First-principles data

We ran r²SCAN+rVV10 on orthorhombic TbSb₂ (Cmce, no. 64) and found that its plasma frequency ω_p is 3.90 eV, its √⟨v_F²⟩ is 8.07 ×10⁵ m/s, its resistivity–mean free path product (ρλ) is 30.1 ×10⁻¹⁶ Ω m², its ħω_p,min is 1.32 eV, its Drude plasma energy (maximum over directions) is 5.50 eV and its ρλ product along the best axis is 17.0 ×10⁻¹⁶ Ω m².